First-principles data

At the DFT-HSE06 level, the (110) facet of VW2Cr3 (P4/mmm) (4.2 Å thick film) (remark: doubtful: it includes the strain energy of another functional's geometry) shows a surface energy of 3.7 J/m².
According to MS-B86bl, the (001) facet of MgTiZn (P4/nmm) (10.3 Å thick film) has a work function of 3.6 eV.
At the rev-vdW-DF2 level, NbWV2S5Te3 (Pm) shows an atomic volume of 21 A^3/atom.
At the rVV10 level, sulfur-site iodine (I_{S}) in LaCu2Bi2S2O4 (C2/m) (substitution level 1/8) (remark: doubtful: it relaxed to a cell whose proportions differ from the given one's by over 8%) shows an energy of substitution of -0.6 eV.